Within LAK on r2SCAN geometries, Zn2SnO4 (P4122) with Ta at 1.5×10²¹ cm⁻³ on 6.25% of Zn sites (dopants: neutral and periodic, site neighbors: 6 O, lattice: undoped r2SCAN, site symmetry: 1, SOC: off) (remark: not checked against measurements; its carriers are neither clearly free nor bound) is found to have a mean energy of the second-lowest majority-spin Ta d level in the conduction band (above the valence band edge) of 5.21 eV, a bottom of the second-lowest majority-spin Ta d level in the conduction band (above the valence band edge) of 4.95 eV, a top of the second-lowest majority-spin Ta d level in the conduction band (above the valence band edge) of 5.78 eV, a filling of the second-lowest majority-spin Ta d level in the conduction band of 0.0 % and a share on Ta of the second-lowest majority-spin Ta d level in the conduction band of 50 %.